Computed values

* Al2NiSc (Cmcm, no. 63): DFT (r2SCAN) electrical resistivity of a square nanowire 8 nm wide at room temperature (r2SCAN, with any SOC correction) 21.3 μΩ cm, electron transport relaxation time τtr at room temperature (Drude model, r2SCAN, incl. any SOC correction) 17.3 fs, phonon-limited electrical resistivity at 77 K from the Ziman formula 1.83 μΩ cm, ħω_p (r2SCAN, incl. any SOC correction) 4.07 eV, (1/ρ)(dρ/dT) of the phonon-limited resistivity at room temperature in r2SCAN with any SOC correction 0.389 % per K, resistivity along the most resistive direction divided by that along the least resistive (r²SCAN, any spin-orbit correction included) 2.12
* CdHgMg2Se4 (I-42m, no. 121), temperature: 300, mass of: Hg, mass: 112.4: Boltzmann equation in r²SCAN, with Hg's mass set to 112.4 relative coherence contribution to the lattice thermal conductivity at room temperature (BTE, r2SCAN, one element's mass changed) 3.73 %, four-phonon contribution to the total scattering rate of heat-carrying phonons at room temperature with one element's mass modified (BTE, r2SCAN) 27.8 %, Λ50 at room temperature (phonon BTE, r2SCAN, mass of one element changed) 37.5 nm, a-axis lattice thermal conductivity κ_lat at room temperature with mass substitution on one element (r2SCAN, phonon BTE) 3.24 W/(m K), κL along b at room temperature (r2SCAN, phonon BTE, modified mass for one element) 3.24 W/(m K), r²SCAN Boltzmann transport lattice thermal conductivity κ_lat along c at room temperature with an artificial mass for one element 2.16 W/(m K)
* ZnMg2BN3 (P63/mmc, no. 194): hybrid DFT (HSE06) computed bandgap energy 2.09 eV
* Cd4Se3S (I-42m): r²SCAN+rVV10 density 5.42 g/cc, decomposition energy ΔEd (compound minus competing phases) 3 meV per atom, crystal binding energy relative to isolated atoms 2.79 eV/atom
* lead bismuth niobate (PbBi2Nb2O9) (Cmc21, no. 36): hybrid DFT (HSE06) computed bandgap energy 3.67 eV [expt.: optical gap = 2.88 eV]
* Ru3MoY2 (P63/mmc, no. 194): r²SCAN+rVV10 volume per atom 17.9 Å³/atom
* Heusler FeCo2Ge (Fm-3m, no. 225): DFT (r2SCAN) shear modulus G 102 GPa, tensile modulus 265 GPa
* BiScSe3 (P21/m): perturbation theory (r²SCAN) electronic contribution to the dielectric constant as entered in AMSET 10.1